Calculated properties

V8Cr(100) surface (I4/mmm, No. 139), slab thickness = 17.7 Å / HSE03 (remark: doubtful: it includes the strain energy of another functional's geometry) / surface energy 2.49 J/m2
NaLa2TlSeS3 (Pm, No. 6) / DFT-HSE06 / hole mass (harmonic mean over directions) 0.356 m_e / energy of mixing from NaLa2TlSe4 and NaLa2TlS4 in the P2/m structure 4.024 meV/atom
TmVO4 (I41/amd), (110) surface, 7.5 Å film / DFT-r2SCAN (remark: doubtful: the cell isn't fully relaxed) / largest spin moment on one atom 1.960 μB
ZnSn2 (Fm-3m), Li substituting for Zn, 1 in 8 / BEEF-vdW (remark: doubtful) / density of states within about 0.4 eV of the Fermi level 0.367 states/eV per atom